First-principles data

DFT-PBEsol gives S<sub>P</sub> in Ti<sub>8</sub>C<sub>3</sub>P<sub>2</sub>N<sub>3</sub> (P-3m1, no. 164) (16.7% S) a density of states N(E) averaged over approximately E<sub>F</sub> ± 0.4 eV of 0.316 states/eV per atom.

MS2 gives Ga<sub>2</sub>TeSe (P3m1, no. 156) an average electron effective mass of 0.14 mₑ.

r2SCAN+rVV10 gives Fe<sub>In</sub> in InSiTe<sub>3</sub> (P-31m, no. 162) (1 in 6) a computed width of the largest electronic gap close to E<sub>F</sub> of 0.285 eV and a computed HOMO-LUMO gap of 0.285 eV.

DFT-r2SCAN gives Al<sub>Ga</sub><sup>0</sup> (site 1 of 2) in Ga<sub>2</sub>AlP<sub>3</sub> (Cc, no. 9) (48-atom cell) an average outward breathing displacement of the defect's nearest neighbours of 0.002 angstrom and a maximum displacement of a host atom from its unrelaxed position of 0.004 angstrom.

DFT-r2SCAN predicts that Mo<sub>Ta</sub> in M'-type gadolinium tantalate (12.5% Mo) has a total magnetic moment per cell of 57 μ_B and a maximum site-projected spin moment of 6.933 μ_B.

r2SCAN+rVV10 gives V2CdCl6 (C2/m) (remark: not the ground state) a cell volume per atom of 23 Å^3/atom.

DFT (LDA) gives V<sub>Sn</sub><sup>0</sup> in SnGe<sub>7</sub> (P-4m2, no. 115) (32-atom cell, Ge-rich) (remark: doubtful: it includes the strain energy of another functional's geometry) a ΔE<sub>f</sub> of 3.1 eV.

DFT-r2SCAN gives CoAg<sub>2</sub>Ni<sub>6</sub>Cu<sub>6</sub> (Fmm2, no. 42) a density of states N(E) averaged over approximately E<sub>F</sub> ± 0.4 eV of 0.703 states/eV per atom, a spin polarisation in the vicinity of the Fermi level of -57.43 %, a maximum site-projected spin moment of 1.992 μ_B and an energy of mixing ΔE<sub>mix</sub> (reference states: CoNi<sub>2</sub>Cu<sub>2</sub> and AgNi<sub>2</sub>Cu<sub>2</sub>, both in space group I4mm) of 30.14 meV per atom.

r2SCAN+D3(BJ) predicts that a 2D form of PtNb<sub>2</sub>S<sub>4</sub>Se<sub>2</sub> (C2/m, no. 12) (1 layer) has a computed E<sub>g</sub> of 0.0 eV.

SevenNet-0 (machine-learned potential) predicts that La<sub>3</sub>MnFeSb<sub>3</sub>O<sub>14</sub> (R-3m, no. 166) has a cell volume per atom of 14 Å^3/atom.

DFT-PBEsol gives Ag substituting for Mg in Sr2MgSO6 (Fm-3m) (1 in 4) a computed width of the largest electronic gap close to E<sub>F</sub> of 2.142 eV and a computed HOMO-LUMO gap of 0.000 eV.

BEEF-vdW gives Cu<sub>Cd</sub> (site 5 of 7) in Cd<sub>7</sub>Se<sub>6</sub>Te (R3m, no. 160) (1 in 21) (remark: doubtful: it includes the strain energy of another functional's geometry) a substitution energy of 1.5 eV.